gadolinium aluminate perovskite (space group Pnma)
functional: PBEsol
remark: of the electrons alone, at long wavelengths, on the crystal relaxed again in that
birefringence: 0.0339

tarapacaite (potassium chromate)
functional: r2SCAN
remark: of the electrons alone, at long wavelengths
birefringence: 0.0180

α-tellurium dioxide (space group P41212)
functional: r2SCAN
remark: of the electrons alone, at long wavelengths
birefringence: 0.144
observed: size of the birefringence = 0.16 (paratellurite, single crystal, at 589 nm)

neodymium aluminate perovskite (space group R-3c)
functional: r2SCAN
remark: of the electrons alone, at long wavelengths
birefringence: 0.0273